crystal  system  functional  remark  result
loss of one F atom from adsorbed PF₂ to the Ru(0001) surface, leaving PF* and F*  -  RPBE//rev-vdW-DF2  -  energy barrier for the surface reaction from the adsorbed initial state 0.73 eV
NH₂/H-terminated AlN(101̄0), with one NH₂ per surface Al and one H per surface N  reaction N-H* + AlMe2(OiPr) → N-AlMe(OiPr)* + CH4 (first ligand exchange), 0.93 nm² cell  r²SCAN+rVV10  other bonds change too  Bader charge on the reacting H atom in the transition state 0.38 e; Bader charge on the reacting Al atom in the transition state 2.48 e; Bader charge on the reacting C atom in the transition state -0.59 e
TaF5 adsorbed on bare Si(100), with buckled dimers (p(2×2))  coverage 0.85 per nm², intact  r²SCAN+rVV10  partly dissociated, with a bond stretched by over 18%  shortest Ta-Si bond length between adsorbate and surface 2.70 Å; shortest F-Si bond length between adsorbate and surface 1.71 Å; largest Ta-F bond length change upon adsorption 0.450 Å
hydroxylated monoclinic ZrO₂ (1̄11) surface with a bridging OH density of 4.5 nm⁻²  reaction [C4H8O]H* + MoO2Cl2 → [C4H8O]MoOCl2(OH)* at a full inhibitor layer of butanal (bound by butanal + H* → C4H9O*; 3.0 per nm²), less one molecule per cell,, 1.33 nm² cell, gas at 10 Pa  transition-state theory on optB88-vdW//r²SCAN+rVV10  not checked against measurements; the product can fall back, so it assumes a further step that takes 1 s; with estimated vibrations  log10(net TOF / s⁻¹) at 250 °C, without competing reactions -18.7; log10(net TOF / s⁻¹) at 400 °C, without competing reactions -14.6; log10(net TOF / s⁻¹) at 550 °C, without competing reactions -14.0
Pt(MeCp)Me3 adsorbed on Mo(110), with half a layer of O in threefold hollows (2×1)  coverage 0.89 per nm², intact  r²SCAN+rVV10  -  adsorption-induced deformation energy of the surface 0.04 eV; adsorbate contribution to the deformation energy 0.05 eV; interaction energy between the deformed adsorbate and the deformed surface -1.10 eV; nonlocal vdW term of the adsorption energy -0.63 eV
vacuum-separated HfO₂ (100) slab containing 8 cation planes and constructed from the tetragonal structure (space group P42/nmc)  indexed on a 3.6 × 3.6 × 5.2 Å cell, in-plane lattice relaxed, with areas as cut, bare  r²SCAN+rVV10  not checked against measurements; the film left that phase as it relaxed, and what it became depends on the search  average surface M–O_3c bond length 2.12 Å; mean Bader charge q_B of μ_3-O at the surface -1.31 e
atomic Cl adsorbed on bare Ni(100)  coverage 1.04 per nm²  r²SCAN+rVV10  this method missed its lab check  ΔE_ads (negative means binding) -4.30 eV; adsorption energy per half Cl₂ molecule consumed, free Cl₂ as reference -2.99 eV
amorphous InGaZnO4 (cooled at 270 K/ps)  Zn atom (bonded to 4 O; 2.47 Å from the defect) at an O vacancy holding two H (charge +2; as one H on metal and a hydroxyl; the missing O was bonded to 1 In, 1 Ga and 2 Zn; nearest metals Ga at 1.8 Å, Zn at 2.1 Å, In at 2.3 Å, Zn at 2.5 Å and Zn at 3.3 Å)  r²SCAN  such values missed their lab check; a learned potential made the glass  ⁶⁷Zn quadrupolar coupling constant C_Q -19.5 MHz; η_Q 0.45